First-principles data

aqueous cleavage of the Si-N bond of Si(NH$_{2}$)F$_{2}$-NHSiH$_{3}$ (a cluster model of silicon nitride) by the HO$_{2}$⁻ anion with its O-O bond intact, associative attack at 1 molar etchant, with 3 more water molecules included explicitly by r2SCAN-D4/SMD//B3LYP-D4 (remark: this method missed its lab check; ωB97M-V's Si-N barriers are far below those from measured etch rates) → Gibbs energy barrier at 25 °C (largest rise from the reactants or any minimum reached first) 29.5 kJ/mol, log10 of the Eyring rate per bond in s⁻¹ (25 °C, 1 mol/L of etchant) 7.6
aqueous cleavage of the Hf-O bond in Hf(OH)$_{3}$-OTi(OH)$_{3}$ (cluster model of doped or mixed HfO$_{2}$) by H$_{2}$O$_{2}$ with its O-O bond intact, pathway with the entering group first bound to the metal, at 1 M etchant with 3 more explicit waters by PBE0-D3(BJ)/SMD//B3LYP-D4 (remark: this method missed its lab check; the metal has fewer neighbors than in many solids, so may react far more easily than its film; the metal may hold too few waters; ωB97M-V's barriers on metals are below measured ones; forms with a further bridge, which can be much lower, were left out) → Gibbs energy barrier at 25 °C (largest rise from the reactants or any minimum reached first) 55.5 kJ/mol, log10 of the Eyring rate per bond in s⁻¹ (25 °C, 1 mol/L of etchant) 3.1
hydrolysis of the In–As bond in the InAs cluster model In(OH)$_{2}$(H$_{2}$O)-AsH$_{2}$ by H2O in aqueous solution, 1 extra explicit H2O, pure water, hydrolysis by DLPNO-CCSD(T)/CBS//B3LYP-D4 plus ωB97M-V/SMD solvation (remark: this method missed its lab check; the metal has fewer neighbors than in many solids, so may react far more easily than its film; the metal may hold too few waters; ωB97M-V's barriers on metals are below measured ones) → Gibbs energy barrier at 25 °C (largest rise from the reactants or any minimum reached first) 113.8 kJ/mol, log10 of the Eyring rate per bond in s⁻¹ (25 °C, in pure water) -7.2
Si–Ge bond oxidation in SiH$_{2}$(GeH$_{3}$)-GeH$_{3}$ (SiGe cluster model) by aqueous HOCl, etchant conc. 1 M, single-step oxidation, 3 added explicit H₂O by ωB97M-V/SMD//B3LYP-D4 (remark: this method missed its lab check; only the oxidant's O transfer was searched, and its Cl transfer may be much faster; ωB97M-V's barriers for Ge and SiGe are far above those from measured etch rates) → Gibbs energy barrier at 25 °C (largest rise from the reactants or any minimum reached first) 105.9 kJ/mol, log10 of the Eyring rate per bond in s⁻¹ (25 °C, 1 mol/L of etchant) -5.8, log10 of the second-order Eyring rate constant per bond in L mol⁻¹ s⁻¹ (25 °C, dilute limit) -5.8
aqueous-phase Si–O bond cleavage of Si(NH$_{2}$)$_{3}$–OSiH$_{3}$ (silicon oxynitride cluster) by HF alongside HCl, associative mechanism, not the lowest pathway located, 3 additional explicit waters, preformed etchant complex at 1 mol/L by ωB97M-V/C-PCM//B3LYP-D4 (remark: this method missed its lab check) → Gibbs energy barrier at 25 °C (largest rise from the reactants or any minimum reached first) 95.4 kJ/mol
Si–Ge bond oxidation by aqueous H$_{2}$O$_{2}$/HCl in the SiH$_{3}$-GeH$_{3}$ cluster model of SiGe, concerted oxidation pathway, 3 extra explicit waters, 1 mol L⁻¹ pre-associated etchant by ωB97M-V/C-PCM//B3LYP-D4 (remark: this method missed its lab check; ωB97M-V's barriers for Ge and SiGe are far above those from measured etch rates) → Gibbs energy barrier at 25 °C (largest rise from the reactants or any minimum reached first) 132.9 kJ/mol, log10 of the Eyring rate per bond in s⁻¹ (25 °C, 1 mol/L of preassociated etchant) -10.5
the aqueous oxidation of the Si-Si bond of SiH(OH)-Si on an edge of a ten-atom cage cut from silicon and capped with H, as on a (100) face (a cluster model of silicon) by ClO⁻, 3 further explicit waters, etchant at 1 mol/L, an alternative to the lowest path found, multistep oxidation by LC-ωPBE-D3(BJ)/SMD//B3LYP-D4 (remark: this method missed its lab check; only the oxidant's O transfer was searched, and its Cl transfer may be much faster) → Gibbs energy barrier at 25 °C (largest rise from the reactants or any minimum reached first) 86.6 kJ/mol
Si–O bond cleavage in Si(OSiH$_{3}$)F$_{2}$-OSiH$_{3}$ (a cluster model of SiO$_{2}$) by F⁻ in aqueous solution, associative attack at 1 molar etchant, with 4 more water molecules included explicitly by PBE0-D3(BJ)/SMD//B3LYP-D4 (remark: this method missed its lab check) → Gibbs energy barrier at 25 °C (largest rise from the reactants or any minimum reached first) 45.7 kJ/mol, log10 of the Eyring rate per bond in s⁻¹ (25 °C, 1 mol/L of etchant) 4.8
the aqueous cleavage of the Ge-H bond of GeH2(SiH3)-H (a cluster model of SiGe) by F⁻ with NH4⁺, 3 further explicit waters, etchant at 1 mol/L, its parts already together, direct path with no adduct by r2SCAN-D4/SMD//B3LYP-D4 (remark: this method missed its lab check; ωB97M-V's barriers for Ge and SiGe are far above those from measured etch rates) → Gibbs energy barrier at 25 °C (largest rise from the reactants or any minimum reached first) 129.6 kJ/mol, log10 of the Eyring rate per bond in s⁻¹ (25 °C, 1 mol/L of preassociated etchant) -9.9
reaction of the OH⁻ anion with Si(OH)$_{2}$F–OSiH$_{3}$ (model compound for SiO$_{2}$) that cleaves the Si–O linkage in water, 6 additional explicit water molecules, 1 M etchant, associative pathway, not the lowest path found by PBE0-D3(BJ)/SMD//B3LYP-D4 (remark: this method missed its lab check) → Gibbs energy barrier at 25 °C (largest rise from the reactants or any minimum reached first) 61.2 kJ/mol
cleavage of the Si–N bond of the silicon nitride cluster model Si(OH)$_{3}$-NH$_{2}$ by HF in aqueous solution, 1 extra explicit H2O, 1 M etchant, associative mechanism by PBE0-D3(BJ)/SMD//B3LYP-D4 (remark: this method missed its lab check; another of the molecules may react from a side branch more easily; ωB97M-V's Si-N barriers are far below those from measured etch rates) → Gibbs energy barrier at 25 °C (largest rise from the reactants or any minimum reached first) 28.1 kJ/mol, log10 of the Eyring rate per bond in s⁻¹ (25 °C, 1 mol/L of etchant) 7.9
hydrolysis of the Si–O bond in the SiO$_{2}$ cluster model Si(OSiH$_{3}$)F$_{2}$-OSiH$_{3}$ by H2O in aqueous solution, alt. to lowest path found, associative mechanism, pure H₂O, 6 additional explicit H₂O by ωB97M-V/C-PCM//B3LYP-D4 (remark: this method missed its lab check) → Gibbs energy barrier at 25 °C (largest rise from the reactants or any minimum reached first) 46.3 kJ/mol